Calculated properties

Formula  System  Theory  Remark  Result
amorphous ternary oxide containing indium and zinc in a mole ratio of 5 to 1  O atom (bonded to 3 In and 1 Zn; 2.83 Å from the defect) at interstitial H (charge -1; as H on metal; nearest metals Zn at 1.7 Å, In at 1.9 Å, In at 2.3 Å, In at 3.1 Å and In at 3.4 Å)  HSE06 on r2SCAN geometries  such values missed their lab check; a learned potential made the glass; usually not the lowest form at this charge  ¹⁷O quadrupolar coupling constant C_Q -1.73 MHz
amorphous In-Ga oxide (In:Ga = 1:1)  O atom (neighbours Ga at 1.86 Å (which has 5 O), In at 2.07 Å (4 O), In at 2.16 Å (5 O); 2.78 Å from the defect) at an O vacancy (charge 0; the missing O was bonded to 3 In and 1 Ga; nearest metals Ga at 1.6 Å, In at 2.1 Å, In at 2.3 Å, In at 2.6 Å and In at 3.2 Å)  HSE06 on r2SCAN geometries  such values missed their lab check; a learned potential made the glass  ¹⁷O quadrupolar coupling constant C_Q 5.25 MHz; asymmetry parameter of the nuclear quadrupole interaction 0.86
amorphous InGaZnO_x (In/Ga/Zn molar ratio 2/3/1)  O atom (bonded to 2 In, 1 Ga and 1 Zn; 3.29 Å from the defect) at an O vacancy holding one H (charge -1; as H on metal; the missing O was bonded to 3 In and 1 Ga; nearest metals Ga at 2.0 Å, In at 2.3 Å, In at 2.3 Å, In at 2.4 Å and Ga at 2.8 Å)  LAK on r2SCAN geometries  such values missed their lab check; a learned potential made the glass; it may ionize in a larger cell; metals trap two of the electrons, and in HSE06 such forms are almost never as stable as charge +1; includes a lasting rearrangement of the glass  ¹⁷O quadrupolar coupling constant C_Q -4.04 MHz
amorphous ternary oxide containing gallium and zinc in a mole ratio of 1 to 2  O atom (bonded to 4 Zn; 3.09 Å from the defect) at an O vacancy holding one H (charge -1; as H on metal; the missing O was bonded to 1 Ga and 2 Zn; nearest metals Zn at 1.4 Å, Ga at 1.6 Å, Zn at 2.3 Å, Zn at 3.2 Å and Zn at 3.3 Å)  LAK on r2SCAN geometries  such values missed their lab check; a learned potential made the glass; metals trap two of the electrons, and in HSE06 such forms are almost never as stable as charge +1  ¹⁷O quadrupolar coupling constant C_Q 2.71 MHz
amorphous InGaZnO_x (In/Ga/Zn molar ratio 5/1/3)  O atom (bonded to 3 In and 1 Zn; 2.76 Å from the defect) at an O vacancy with one H 2.5 Å away (charge -1; as H on metal; the missing O was bonded to 3 In and 1 Zn; the metals nearest to the vacant site are In at 1.6 Å, In at 1.8 Å, Zn at 2.7 Å, In at 2.7 Å and In at 3.3 Å)  DFT (r2SCAN)  such values missed their lab check; a learned potential made the glass; metals trap two of the electrons, and in HSE06 such forms are almost never as stable as charge +1  ¹⁷O quadrupolar coupling constant C_Q 2.55 MHz; asymmetry parameter of the nuclear quadrupole interaction 0.70
amorphous InGaZnO_x (In/Ga/Zn molar ratio 1/4/1)  O atom (bonded to 2 In and 1 Ga; to 2 In and 2 Ga without the defect; 2.33 Å from the defect) at an O vacancy (charge +2; the missing O was bonded to 1 In, 2 Ga and 1 Zn; nearest metals Ga at 1.9 Å, Zn at 2.2 Å, In at 2.3 Å, Ga at 2.4 Å and Ga at 3.5 Å)  HSE06 on r2SCAN geometries  such values missed their lab check; a learned potential made the glass; includes a lasting rearrangement of the glass  ¹⁷O quadrupolar coupling constant C_Q 3.29 MHz
amorphous Ga2O3  O atom (bonded to 3 Ga; 3.66 Å from the defect) at interstitial H (charge -1; as a hydroxyl; nearest metals Ga at 2.5 Å, Ga at 2.5 Å, Ga at 2.7 Å, Ga at 3.2 Å and Ga at 3.2 Å)  DFT (r2SCAN)  such values missed their lab check; a learned potential made the glass; metals trap two of the electrons  ¹⁷O quadrupolar coupling constant C_Q 3.87 MHz; asymmetry parameter of the nuclear quadrupole interaction 0.58
amorphous In-Zn oxide (In:Zn = 1:5)  O atom (bonded to 2 In and 2 Zn at 1.88 to 2.17 Å), defect-free, quenched sample 3  DFT (r2SCAN)  such values missed their lab check; a learned potential made the glass  ¹⁷O quadrupolar coupling constant C_Q -2.00 MHz; asymmetry parameter of the nuclear quadrupole interaction 0.54
amorphous ternary oxide containing gallium and zinc in a mole ratio of 1 to 5  O atom (neighbours Zn at 1.87 Å (which has 4 O), Ga at 1.87 Å (3 O), Zn at 1.91 Å (4 O); 2.42 Å from the defect) at an O vacancy (charge 0; the missing O was bonded to 1 Ga and 3 Zn; nearest metals Ga at 1.5 Å, Zn at 1.6 Å, Zn at 2.7 Å, Zn at 2.8 Å and Zn at 3.1 Å)  LAK on r2SCAN geometries  such values missed their lab check; a learned potential made the glass  ¹⁷O quadrupolar coupling constant C_Q 4.16 MHz; asymmetry parameter of the nuclear quadrupole interaction 0.41
amorphous ternary oxide containing indium and gallium in a mole ratio of 1 to 5  O atom (bonded to 2 In and 1 Ga; 3.04 Å from the defect) at an O vacancy (charge 0; the missing O was bonded to 3 Ga; nearest metals Ga at 1.4 Å, Ga at 1.8 Å, Ga at 2.2 Å, Ga at 3.4 Å and Ga at 3.4 Å)  LAK on r2SCAN geometries  such values missed their lab check; a learned potential made the glass  ¹⁷O quadrupolar coupling constant C_Q 4.15 MHz
amorphous InGaZnO_x (In/Ga/Zn molar ratio 1/3/6)  O atom (bonded to 2 In and 1 Ga; 3.69 Å from the defect) at two interstitial H from a split H2 (charge 0; as one H on metal and a hydroxyl; the metals nearest to either H are Zn at 1.7 Å, Zn at 1.8 Å, Ga at 2.3 Å, Zn at 2.5 Å and In at 2.7 Å)  LAK on r2SCAN geometries  such values missed their lab check; a learned potential made the glass  ¹⁷O quadrupolar coupling constant C_Q 2.31 MHz
amorphous In2O3  O atom (bonded to 3 In at 2.04 to 2.11 Å) (the higher in coupling of 2 such), defect-free, quenched sample 7  HSE06 on r2SCAN geometries  such values missed their lab check; a learned potential made the glass  ¹⁷O quadrupolar coupling constant C_Q 6.52 MHz
amorphous Ga-Zn oxide (Ga:Zn = 5:1)  O atom (bonded to 3 Ga; 3.36 Å from the defect) at interstitial H (charge -1; as a hydroxyl; nearest metals Ga at 2.4 Å, Ga at 2.6 Å, Zn at 2.7 Å, Ga at 3.0 Å and Ga at 3.2 Å)  LAK on r2SCAN geometries  such values missed their lab check; a learned potential made the glass; metals trap two of the electrons; includes a lasting rearrangement of the glass  ¹⁷O quadrupolar coupling constant C_Q 4.79 MHz
amorphous InGaZnO_x (In/Ga/Zn molar ratio 10/1/1)  O atom (bonded to 4 In at 2.12 to 2.30 Å) (the higher in coupling of 2 such), quenched sample no. 7, free of defects  DFT (r2SCAN)  such values missed their lab check; a learned potential made the glass  ¹⁷O quadrupolar coupling constant C_Q 1.41 MHz; asymmetry parameter of the nuclear quadrupole interaction 0.85
amorphous ternary oxide containing indium and zinc in a mole ratio of 2 to 1  O atom (bonded to 2 In and 2 Zn at 1.89 to 2.21 Å), quenched sample no. 6, free of defects  DFT (r2SCAN)  such values missed their lab check; a learned potential made the glass  ¹⁷O quadrupolar coupling constant C_Q 2.56 MHz; asymmetry parameter of the nuclear quadrupole interaction 0.76
amorphous ternary oxide containing indium and zinc in a mole ratio of 1 to 2  O atom (bonded to 1 In and 3 Zn at 1.99 to 2.27 Å), quenched sample no. 5, free of defects  DFT (r2SCAN)  such values missed their lab check; a learned potential made the glass; the sign means little, as η is near 1  ¹⁷O quadrupolar coupling constant C_Q -3.78 MHz; asymmetry parameter of the nuclear quadrupole interaction 0.99
amorphous ternary oxide containing gallium and zinc in a mole ratio of 2 to 1  O atom (bonded to 2 Ga and 1 Zn; 3.90 Å from the defect) at interstitial H (charge -1; as a hydroxyl; nearest metals Ga at 2.4 Å, Zn at 2.6 Å, Zn at 2.7 Å, Zn at 3.1 Å and Ga at 3.2 Å)  HSE06 on r2SCAN geometries  such values missed their lab check; a learned potential made the glass; metals trap two of the electrons; the sign means little, as η is near 1  ¹⁷O quadrupolar coupling constant C_Q 5.52 MHz
amorphous ternary oxide containing indium and zinc in a mole ratio of 1 to 3  O atom (bonded to 3 In and 1 Zn; 3.58 Å from the defect) at an O vacancy holding two H (charge 0; as two H on metals; the missing O was bonded to 1 In and 3 Zn; nearest metals In at 2.0 Å, Zn at 2.1 Å, Zn at 2.1 Å, Zn at 2.3 Å and In at 3.3 Å)  DFT (r2SCAN)  such values missed their lab check; a learned potential made the glass  ¹⁷O quadrupolar coupling constant C_Q 3.92 MHz; asymmetry parameter of the nuclear quadrupole interaction 0.35
amorphous ternary oxide containing indium and gallium in a mole ratio of 1 to 2  O atom (bonded to 1 In and 2 Ga; 2.99 Å from the defect) at an O vacancy holding one H (charge -1; as H on metal; the missing O was bonded to 1 In and 2 Ga; nearest metals Ga at 1.7 Å, Ga at 1.9 Å, In at 2.2 Å, In at 3.2 Å and Ga at 3.5 Å)  HSE06 on r2SCAN geometries  such values missed their lab check; a learned potential made the glass; the structure isn't a minimum in HSE06; metals trap two of the electrons, and in HSE06 such forms are almost never as stable as charge +1  ¹⁷O quadrupolar coupling constant C_Q -4.82 MHz
amorphous InGaZnO_x (In/Ga/Zn molar ratio 2/1/3)  O atom (bonded to 1 Ga and 3 Zn; 2.79 Å from the defect) at interstitial H (charge -1; as H on metal; nearest metals Ga at 1.6 Å, In at 2.1 Å, In at 2.9 Å, Zn at 3.4 Å and Ga at 3.7 Å)  LAK on r2SCAN geometries  such values missed their lab check; a learned potential made the glass; usually not the lowest form at this charge; includes a lasting rearrangement of the glass  ¹⁷O quadrupolar coupling constant C_Q -2.41 MHz
amorphous In-Ga-Zn oxide (In:Ga:Zn = 4:1:1)  O atom (neighbours Ga at 1.90 Å (which has 4 O), In at 2.23 Å (5 O), In at 2.26 Å (6 O), In at 2.28 Å (6 O); 3.59 Å from the defect) at an O vacancy with one H 4.2 Å away (charge -1; as H on metal; the missing O was bonded to 1 In and 2 Ga; the metals nearest to the vacant site are Zn at 1.7 Å, In at 1.8 Å, In at 2.3 Å, In at 2.4 Å and Ga at 3.5 Å)  LAK on r2SCAN geometries  such values missed their lab check; a learned potential made the glass; metals trap two of the electrons, and in HSE06 such forms are almost never as stable as charge +1  ¹⁷O quadrupolar coupling constant C_Q 2.04 MHz; asymmetry parameter of the nuclear quadrupole interaction 0.17
amorphous ternary oxide containing gallium and zinc in a mole ratio of 1 to 1  O atom (bonded to 3 Ga and 1 Zn; to 2 Ga and 1 Zn without the defect; 3.81 Å from the defect) at interstitial H (charge -1; as a hydroxyl; nearest metals Zn at 2.2 Å, Zn at 2.3 Å, Ga at 2.4 Å, Ga at 2.5 Å and Zn at 2.6 Å)  HSE06 on r2SCAN geometries  such values missed their lab check; a learned potential made the glass; metals trap two of the electrons; includes a lasting rearrangement of the glass  ¹⁷O quadrupolar coupling constant C_Q 3.99 MHz
amorphous InGaZnO_x (In/Ga/Zn molar ratio 3/2/1)  O atom (neighbours In at 2.06 Å (which has 4 O), In at 2.21 Å (5 O), In at 2.21 Å (6 O), In at 2.37 Å (6 O); 2.76 Å from the defect) at an O vacancy (charge +2; the missing O was bonded to 4 In; nearest metals In at 2.2 Å, In at 2.4 Å, In at 2.5 Å, In at 2.5 Å and In at 3.0 Å)  LAK on r2SCAN geometries  such values missed their lab check; a learned potential made the glass  ¹⁷O quadrupolar coupling constant C_Q -2.88 MHz; asymmetry parameter of the nuclear quadrupole interaction 0.51
amorphous InGaZnO4 (cooled at 3 K/ps)  O atom (bonded to 1 In and 3 Zn; 3.67 Å from the defect) at an O vacancy (charge +2; the missing O was bonded to 2 Ga and 2 Zn; nearest metals Ga at 2.1 Å, Zn at 2.2 Å, Zn at 2.3 Å, Ga at 2.4 Å and In at 3.4 Å)  DFT (r2SCAN)  such values missed their lab check; a learned potential made the glass  ¹⁷O quadrupolar coupling constant C_Q 1.15 MHz; asymmetry parameter of the nuclear quadrupole interaction 0.82